Computed values

Within v2-sregTM, the (100) face of CaCo2SiP in I4mm (3.8 Å thick) is found to have a work function φ of 4.0 eV.
Within HISS+SOC, the (001) surface of Pt2Cu in Pnma (8.1 Å film) is found to have a work function φ of 5.3 eV.
Within GGA-PBEsol, a (001) film of MnAsSe (about 8 Å thick (on the ordered crystal's own axes), with P for the outermost As) is found to have a work function φ of 4.9 eV.
The (110) face of Ag2Cu7 in I4/mmm (5.8 Å thick) was studied in r2SCAN+SOC, where its work function φ equals 4.6 eV.
Within GGA-PBEsol, the (110) face of MoNiCu2 in P4mm (5.5 Å thick) is found to have a work function φ of 4.6 eV.
Within GGA-PBEsol, the (100) face of Mn2CrGeN in I4/mcm (7.8 Å thick) (remark: doubtful) is found to have a work function φ of 3.8 eV.
Within r²SCAN, a neutral As vacancy defect in a sheet of Sb3AsS6 (40 atoms per supercell) (remark: doubtful) is found to have a work function φ of 5.3 eV.
Within GGA-PBEsol, the (001) face of ScHfAg in Pnma (12.1 Å thick) is found to have a work function φ of 3.8 eV.
The (11-20) face of UCu2As2 in P-3m1 (6.0 Å thick) was studied in PBEsol+SOC, where its work function φ equals 3.8 eV.
Within GGA-PBEsol, the (001) face of HfGe in Fm-3m (10.7 Å thick) is found to have a work function φ of 4.4 eV.
Within r²SCAN, the (10-10) surface of AuCu2InSn4 in P-3m1 (11.3 Å film) is found to have a work function φ of 4.2 eV.
Within GGA-PBEsol, the (110) face of Ti2Pt2GaSb in I-42d (4.3 Å thick) is found to have a work function φ of 4.2 eV.